{"formula": "amorphous hydrogenated silicon-rich nitride (SiN:H) with 13 atomic percent hydrogen (simulation cell Si52N56H16)", "case": "reaction Si-N + H2O → Si-OH + H-N of one molecule with one Si-N bond, one representative 1.75 Å bond, attacked Si coordinated by 1 H and 3 N, leaving N by 3 Si at 108° and 125° to that bond", "xc": "r²SCAN+rVV10", "remark": "this method missed its lab check on reaction energies; the glass is a bond-switching model; the attacked bond doesn't fully break", "free energy of reaction (each gas at 1 bar, 25 °C) [eV]": 1.50, "free energy of reaction (each gas at 1 bar, 400 °C) [eV]": 2.14, "free energy of reaction (each gas at 1 bar, 900 °C) [eV]": 2.95}
{"formula": "alpha-Al2O3", "sg": "R-3c", "case": "Sn on Al's site, charge 0, spin 1/2, about C3 symmetry, nucleus: Sn with 6 O at 2.07 to 2.21 Å, part of the defect and with the most spin", "xc": "DD-PBE0 on HSE06 geometries", "remark": "this charge is never the stable one; the isotropic part lacks core polarization", "isotropic ¹¹⁹Sn hyperfine coupling a [MHz]": -24908, "axial ¹¹⁹Sn hyperfine coupling b (A∥ = a + 2b) [MHz]": -71.9}
{"formula": "an isolated pair of neutral Br and Re atoms", "case": "lowest electronic state found, positive if the Re end is positive", "xc": "scalar-relativistic r²SCAN", "dipole moment (1.4 Å apart) [D]": -0.66, "dipole moment (1.5 Å apart) [D]": -0.19, "dipole moment (1.6 Å apart) [D]": 0.41, "dipole moment (1.8 Å apart) [D]": 0.65, "dipole moment (2 Å apart) [D]": 1.04, "dipole moment (2.2 Å apart) [D]": 1.59}
{"formula": "monoclinic (P21/c) HfO2 where La and Ti occupy 12.5% and 6.25% of the cation sites and compensating vacancies occupy 3.12% of the O sites", "case": "zero stress, one Hf26La4Ti2O62 special quasirandom structure (SQS)", "xc": "HSE06 on r²SCAN+rVV10 geometries", "remark": "not checked against measurements", "calculated band gap (counting any defect levels) [eV]": 4.53}
{"formula": "clean bixbyite In2O3(111)", "case": "ligand transfer O* + BBr3 → O-BBr2* + Br*, which hands Br to a top In atom (originally bonded to 5 O), in-plane supercell area: 1.78 nm2", "xc": "r²SCAN+rVV10", "remark": "the saddle covers only a later part of the step", "Br-In distance at the transition state (a bond that the reaction forms) [Å]": 4.67, "B-O distance at the transition state (a bond that the reaction forms) [Å]": 1.35, "B-Br distance at the transition state (a bond that the reaction breaks) [Å]": 2.76, "lower bound on the transition state's imaginary frequency [cm-1]": 81}
{"formula": "gas-phase protolysis Ru(C2H5)Cp(CO)2 + HN(CH3)2 → Ru(N(CH3)2)Cp(CO)2 + C2H6", "xc": "transition-state theory with Eckart tunneling on PBE0-D3(BJ)//ωB97X-D3(BJ)", "remark": "the same calculation in ωB97M-V missed its lab check on rates", "log10 of the rate constant in cm³ molecule⁻¹ s⁻¹ (100 °C, high-pressure limit)": -44.1, "log10 of the rate constant in cm³ molecule⁻¹ s⁻¹ (200 °C, high-pressure limit)": -38.2, "log10 of the rate constant in cm³ molecule⁻¹ s⁻¹ (300 °C, high-pressure limit)": -34.2, "log10 of the rate constant in cm³ molecule⁻¹ s⁻¹ (400 °C, high-pressure limit)": -31.3}
{"formula": "Si(111), with one H on each top Si atom", "case": "etch step (*Si)3SiF + HF(g) + NH3(g) → (*Si)2SiF2 + *SiH + NH3(g) (HF breaking the Si-Si back bond, with NH3 as the proton's relay), 1.15 nm² cell", "xc": "ωB97M-V//r²SCAN+rVV10 with a CCSD(T) cluster correction", "remark": "not checked against measurements", "co-adsorption energy of both molecules before reaction (negative if bound) [eV]": -0.84, "reaction energy (from the separated reactants to the separated products) [eV]": -0.55, "reaction energy (from the separated reactants to the adsorbed products, before desorption) [eV]": -0.68, "desorption energy of the gaseous product [eV]": 0.13}
{"formula": "non-crystalline In-Zn oxide of metal composition In:Zn = 1:5", "case": "H atom (neighbours Zn at 1.67 Å (which has 4 O), Zn at 1.73 Å (4 O); nearest O at 2.18 and 2.38 Å) with the most spin in its sphere at interstitial H (charge 0; as H on metal; nearest metals Zn at 1.7 Å, Zn at 1.7 Å, Zn at 2.6 Å, Zn at 2.8 Å and Zn at 2.9 Å)", "xc": "LAK on r²SCAN geometries", "remark": "a learned potential made the glass; this form is never the stable one in HSE06", "net s spin on the atom (in its PAW sphere) [electrons]": 0.171}
{"formula": "amorphous SiCN:H dielectric whose H atomic fraction is 21% (represented by Si46N32C26H28)", "case": "reaction Si-N + HF → Si-F + H-N of one molecule with one Si-N bond, at one 1.79 Å bond picked as typical, with the attacked Si bonded to 3 N and 1 C, and the leaving N to 3 Si at angles of 116° and 120° to the bond, with the molecule beside it, before it reacts", "xc": "r²SCAN+rVV10", "remark": "the glass is a bond-switching model", "distance from the attacked Si to the leaving N [Å]": 1.79, "distance from the attacked Si to the molecule's F [Å]": 3.74, "distance from the molecule's F to the transferred H [Å]": 1.01, "distance from the leaving N to the transferred H [Å]": 4.25}
{"formula": "the reaction CH3CHC* → CH2CHC* + H* on Ir(211)", "xc": "harmonic transition-state theory on rev-vdW-DF2", "remark": "this method missed its lab check on barriers", "log10 of the forward rate constant in s⁻¹ (200 °C)": 8.9, "log10 of the forward rate constant in s⁻¹ (300 °C)": 9.5, "log10 of the forward rate constant in s⁻¹ (400 °C)": 10.0, "log10 of the backward rate constant in s⁻¹ (300 °C, per site at unit coverages)": 4.0}
{"formula": "antipolar o-ZrO2 (Pbca) with 3.12% Sr cation substitution compensated by 1.56% vacancies on the O sublattice", "case": "in-plane cell vectors of the polar phase's (001) plane scaled by +1% biaxial strain, own orientation of lowest energy, one special quasi-random Zr31SrO63 cell", "xc": "HSE06 on r²SCAN+rVV10 geometries", "remark": "not checked against measurements", "calculated band gap (counting any defect levels) [eV]": 5.37}
{"formula": "surface reaction SiClI2_ads → SiClI_ads + I_ads on C54-type TiSi2(131) terminated by both Si and Ti atoms (axis convention a < b < c)", "xc": "RPBE//rev-vdW-DF2", "activation barrier from the adsorbed reactant [eV]": 0.05}
{"formula": "interfacial B in the Rh(111)/N-TaN(0001) coincidence interface (N-terminated TaN, WC structure type)", "case": "1.00 nm² of interface per solute atom, surface cell ratio 16:13, relative rotation 13.9°, residual TaN strain 1.5% / 1.5%", "xc": "DFT (PBEsol)", "remark": "the same calculation in r2SCAN missed its lab check; an idealized interface, with no sites tried inside the TaN; the fracture surfaces are metastable", "Rice-Wang change in the work of separation per solute atom (negative if embrittling) (solute on the TaN fracture surface) [eV]": -1.08}
{"formula": "breakdown of CH3N(CH3)CHC(CH3)(O)O already adsorbed on copper (111) into CH3N(CH)CH3* and CH3C(O)O*", "xc": "rev-vdW-DF2", "remark": "this method missed its lab check", "activation barrier from the adsorbed reactant [eV]": 0.53}
{"formula": "amorphous HfO2 on amorphous Al2O3", "case": "O atom (bonded to 2 Hf at 1.93 to 1.95 Å with an angle of 149°; 5.7 Å from the defect's centre; 4.8 Å into the amorphous HfO2 from the interface) at an O vacancy (charge 0; 1.7 Å into the amorphous HfO2 from the interface) in a stack", "xc": "hybrid DFT (HSE06)", "remark": "one small model of the interface", "intrinsic-atomic-orbital (IAO) charge of O (ground state) [e]": -0.72}
{"formula": "amorphous SiO2 with 4.1 OH per nm²", "case": "etch step (*O)SiF3 + PF5(g) → *OPF4 + SiF4(g) (PF5 breaking the last Si-O back bond; once the site has reacted with 2 HF), at the Si that starts bonded to F at 1.56, F at 1.57, F at 1.57 and O at 1.60 Å, whose 1.60 Å bond breaks, 1.45 nm² cell", "xc": "transition-state theory on r²SCAN+rVV10", "remark": "this method missed its lab check on barriers; one patch of a glass that a learned potential made; one site of one small amorphous model; the surface is metastable, as it has a lower form", "log10 of the rate of crossing the barrier in s⁻¹ (from the gas at 1 Torr, per free site, 25 °C)": -14.3, "log10 of the rate of crossing the barrier in s⁻¹ (from the gas at 1 Torr, per free site, 250 °C)": -8.4, "log10 of the rate of crossing the barrier in s⁻¹ (from the gas at 1 Torr, per free site, 600 °C)": -5.1, "log10 of the rate constant of crossing the barrier in s⁻¹ (from the adsorbed state, 25 °C)": -9.9, "log10 of the rate constant of crossing the barrier in s⁻¹ (from the adsorbed state, 250 °C)": -1.0, "log10 of the rate constant of crossing the barrier in s⁻¹ (from the adsorbed state, 600 °C)": 3.7}